Computed values

[r2SCAN] a-InGaZnO4, Ga atom (bonded to 4 O; 3.86 Å from the defect) at an O vacancy holding one H (charge -1; as H on metal; the missing O was bonded to 1 Ga and 2 Zn; nearest metals Ga at 1.8 Å, Zn at 2.1 Å, In at 2.5 Å, Zn at 3.0 Å and Zn at 3.4 Å) (remark: such values missed their lab check; a learned potential made the glass; metals trap two of the electrons, and in HSE06 such forms are almost never as stable as charge +1; includes a lasting rearrangement of the glass; the sign means little, as η is near 1): gallium-71 quadrupolar coupling C_Q = -14.4 MHz, η (EFG) = 0.99
[a collision-limit estimate on CCSD(T)//PBE0-D3(BJ)] the gas-phase reaction AlH3(NHMe2) → AlH3 + HNMe2 (remark: not checked against measurements): log10 of an upper bound on the high-pressure rate constant in s⁻¹ at 200 °C = 2.5, log10 of an upper bound on the high-pressure rate constant in s⁻¹ at 300 °C = 5.1, log10 of an upper bound on the high-pressure rate constant in s⁻¹ at 400 °C = 6.9
[B3LYP-D4/C-PCM] first transition state in the aqueous cleavage of the Si-Si bond of SiH(SiH3)2-SiH3 (a cluster model of silicon) by water, 3 further explicit waters, in pure water, direct path with no adduct; at this point: Si-O forms, Si-Si breaks and H transfer: Si–Si_LG distance (LG: leaving group) = 3.079 Å, magnitude of the imaginary vibrational frequency = 84 cm⁻¹, silicon–oxygen separation along the forming bond = 1.718 Å, entering group–reaction centre–leaving group angle = 80 °
[r2SCAN] AlN (space group P63mc), wurtzite structure, under a constant hydrostatic pressure of 8 GPa, in shear on (0001) along [1-100], other stresses relaxed, stress and strain counted from the hydrostatic state: lowest phonon frequency on a small supercell's q-grid at shear strain γ = 24.5% (zone-center acoustic modes omitted, negative for an unstable mode) = 3.14 THz